| compound | space group | system | functional | energy of substitution [eV] |
|---|---|---|---|---|
| stannite copper cadmium tin selenide | - | beryllium on the copper site (Be$_{\mathrm{Cu}}$), 1 in 10 | DFT-PBEsol | -0.31 |
| tetragonal Nb$_6$PdV | I4/mmm, no. 139 | tungsten on the vanadium site (W$_{\mathrm{V}}$), 1 in 4 | r²SCAN+SOC | -0.08 |